Simulation summary

Crystal; Case; Functional; Remark; Result
OH-terminated amorphous Ta2O5 (4.7 OH nm⁻²); "reaction O-H* + Hf(NMe2)4 → O-Hf(NMe2)3* + HNMe2 (Hf(NMe2)4 = tetrakis(dimethylamido)hafnium) at a full inhibitor layer of butanethiol (bound by BuSH + OH* → C4H9S* + H2O; 3.1 per nm²), 1.27 nm² cell, gas at 10 Pa"; transition-state theory on optB88-vdW//r2SCAN+rVV10; "not checked against measurements; from a constrained structure, not a true saddle; one patch of a glass that a learned potential made; the slab has a lower form; with estimated vibrations"; "log10 of the net rate per site in s⁻¹ at 150 °C, ignoring competing reactions 0.6; log10 of the net rate per site in s⁻¹ at 250 °C, ignoring competing reactions -0.8; log10 of the net rate per site in s⁻¹ at 350 °C, ignoring competing reactions -1.8"
OH-terminated amorphous SiO2 (4.1 OH nm⁻²); "reaction O-H* + MoO2Cl2 → O-MoO2Cl* + HCl at a full inhibitor layer of (dimethylamino)trimethylsilane (bound by SiMe3(NMe2) + H* → SiC3H9* + C2H7N; 2.8 per nm²), less one molecule per cell,, 1.45 nm² cell, gas at 10 Pa"; transition-state theory on optB88-vdW//r2SCAN+rVV10; "not checked against measurements; one patch of a glass that a learned potential made; the slab has a lower form; with estimated vibrations"; "log10 of the net rate per site in s⁻¹ at 250 °C, ignoring competing reactions -1.9; log10 of the net rate per site in s⁻¹ at 400 °C, ignoring competing reactions -1.5; log10 of the net rate per site in s⁻¹ at 550 °C, ignoring competing reactions -1.2"
OH-terminated amorphous Al2O3 (7.2 OH nm⁻²); "reaction O-H* + Ru(tmm)(CO)3 → O-Ru(CO)3(tmm·H)* (Ru(tmm)(CO)3 = tricarbonyl(trimethylenemethane)ruthenium) at a full inhibitor layer of (dimethylamino)trimethylsilane (bound by SiMe3(NMe2) + H* → SiC3H9* + C2H7N; 2.7 per nm²), 1.11 nm² cell, gas at 10 Pa"; transition-state theory on rev-vdW-DF2//r2SCAN+rVV10; "not checked against measurements; one patch of a glass that a learned potential made; the product can fall back, so it assumes a further step that takes 1 s; the slab has a lower form; with estimated vibrations"; "log10 of the net rate per site in s⁻¹ at 150 °C, ignoring competing reactions -33.9; log10 of the net rate per site in s⁻¹ at 250 °C, ignoring competing reactions -30.2; log10 of the net rate per site in s⁻¹ at 350 °C, ignoring competing reactions -27.6"
W(110) (clean surface); "reaction HfCpCl3 → C5H4Cl3Hf* + H* (by C-H scission; HfCpCl3 = trichloro(cyclopentadienyl)hafnium), 1.13 nm² cell, gas at 10 Pa"; transition-state theory on optB88-vdW//r2SCAN+rVV10; "r2SCAN+rVV10 missed its lab check on sticking probabilities; a lower path may exist; the adsorbed molecule has a nearly broken bond; with estimated vibrations"; "log10 of the net rate per site in s⁻¹ at 150 °C, ignoring competing reactions 4.1; log10 of the net rate per site in s⁻¹ at 250 °C, ignoring competing reactions 4.1; log10 of the net rate per site in s⁻¹ at 350 °C, ignoring competing reactions 4.1; log10 of the net rate per site in s⁻¹ at 450 °C, ignoring competing reactions 4.0"